{"formula": "electron-induced loss of a singly charged iodine cation from gas-phase SnH₃I leaving neutral SnH₃ and 2 free electrons", "xc": "CCSD(T)//ωB97X-D3(BJ)", "remark": "not checked against measurements", "thermochemical reaction threshold ΔE(0 K) [eV]": 12.98}
{"formula": "the gas-phase dissociative electron attachment e⁻ + SiF3(OCH2CF3) → SiF3⁻ + OCH2CF3", "xc": "r2SCAN-D4//ωB97X-D3(BJ)", "remark": "not checked against measurements", "thermochemical reaction threshold ΔE(0 K) [eV]": 2.90}
{"formula": "gas-phase dissociative ionization e⁻ + HfCp2Cl → HfCpCl⁺ + Cp + 2 e⁻", "xc": "r2SCAN-D4//ωB97X-D3(BJ)", "remark": "not checked against measurements", "thermochemical reaction threshold ΔE(0 K) [eV]": 10.93}
{"formula": "the gas-phase ion-pair formation e⁻ + WO2(OEt)2 → WO2(OEt)⁻ + OEt⁺ (rearranged) + e⁻", "xc": "PBE0-D3(BJ)//ωB97X-D3(BJ)", "remark": "not checked against measurements", "thermochemical reaction threshold ΔE(0 K) [eV]": 8.98}
{"formula": "gas-phase ion-pair formation e⁻ + MgCpBr → MgCp⁺ + Br⁻ + e⁻", "xc": "CCSD(T)//ωB97X-D3(BJ)", "remark": "not checked against measurements", "thermochemical reaction threshold ΔE(0 K) [eV]": 7.57}
{"formula": "the gas-phase dissociative ionization e⁻ + IrOI2 → IrI2 + O⁺ + 2 e⁻", "xc": "B2GP-PLYP-D3(BJ)//ωB97X-D3(BJ)", "remark": "not checked against measurements", "thermochemical reaction threshold ΔE(0 K) [eV]": 18.44}
{"formula": "the gas-phase dissociative electron attachment e⁻ + TaCl5(PMe3) → TaCl4(PMe3)⁻ + Cl", "xc": "ωB97M-V//ωB97X-D3(BJ)", "remark": "not checked against measurements", "thermochemical reaction threshold ΔE(0 K) [eV]": 1.79}
{"formula": "gas-phase DEA reaction MnH(CO)₄ + e⁻ → Mn(CO)₄⁻ + H", "xc": "r2SCAN-D4//ωB97X-D3(BJ)", "remark": "not checked against measurements; the double hybrid and the other functionals disagree", "thermochemical reaction threshold ΔE(0 K) [eV]": 0.19}
{"formula": "dissociative ionization of gas-phase OsO₂Cl by electron impact to give OsOCl⁺ + O + 2e⁻", "xc": "B2GP-PLYP-D3(BJ)//ωB97X-D3(BJ)", "remark": "not checked against measurements; a ground state's spin is unsure", "thermochemical reaction threshold ΔE(0 K) [eV]": 15.55}
{"formula": "gas-phase dissociative electron attachment e⁻ + NbEtF4 → NbF4 + C2H5⁻", "xc": "ωB97M-V//ωB97X-D3(BJ)", "remark": "not checked against measurements", "thermochemical reaction threshold ΔE(0 K) [eV]": 2.41}
{"formula": "gas-phase DEA reaction WF₅(SH) + e⁻ → WF₄(SH)⁻ + F", "xc": "PBE0-D3(BJ)//ωB97X-D3(BJ)", "remark": "not checked against measurements; a ground state's spin is unsure", "thermochemical reaction threshold ΔE(0 K) [eV]": 2.21}
{"formula": "gas-phase dissociative ionization e⁻ + SiMe2(nBu) → SiMe2⁺ + nBu + 2 e⁻", "xc": "ωB97M-V//ωB97X-D3(BJ)", "remark": "not checked against measurements", "thermochemical reaction threshold ΔE(0 K) [eV]": 10.17}